According to PBEsol, an Y(Ga)[0] center in tetragonal Sr-Y-Ga compound SrYGa (P4/nmm, no. 129) (24-atom cell, μi = μi(pure element)) has an energy of formation of 3.16 eV. At the r²SCAN+SOC level, a Cu(Al)[0] center in tetragonal Cu-Ga-Al compound CuGaAl (P4/nmm, no. 129) (24-site supercell) shows an electronic density of states near the Fermi level (within about 0.4 eV) of 0.291 states/eV per atom.